formula, system, theory, remark, result
"InGaZnO4 (amorphous, quench rate = 270 K/ps)", "Zn atom (with a share of the trapped electrons; neighbours O at 1.92, 2.10 and 2.19 Å; nearest metal In at 2.68 Å; 1.73 Å from the defect) at an O vacancy (charge 0; the missing O was bonded to 1 In and 3 Zn; nearest metals In at 1.4 Å, Zn at 1.7 Å, Zn at 2.1 Å, Zn at 2.4 Å and Ga at 3.7 Å)", LAK on r2SCAN geometries, such values missed their lab check; a learned potential made the glass, nuclear quadrupole coupling constant C_Q of ⁶⁷Zn -28.6 MHz; quadrupolar asymmetry parameter η_Q 0.61
amorphous SiO2 surface with an OH density of 4.1 nm⁻², "reaction [C2H3O2]* + CoCp2 → C5H5* + [C2H3O2]Co(C5H5) (CoCp2 = bis(cyclopentadienyl)cobalt) at a full inhibitor layer of acetic acid (bound by AcOH + OH* → C2H3O2* + H2O; 3.4 per nm²), less one molecule per cell,, 1.45 nm² cell", r2SCAN+rVV10, not checked against measurements; one patch of a glass that a learned potential made; the slab has a lower form, reaction energy from the separated reactants to the separated products 1.59 eV